Computed values

TASK on r²SCAN+rVV10 geometries gives a polar Pca2_1 HfO₂(001) slab between the (110) faces of two molybdenum electrodes shorted together (abrupt single-domain model, 10 cation planes across the film, bcc Mo lattice-matched to the film by strain, cubic fluorite as the polarization reference) (remark: the same calculation in r2SCAN+rVV10 missed its lab check; includes any change in the interface's bonding) an electron barrier change ΔΦn upon polarization switching (away from the electrode minus toward it) of -0.48 eV.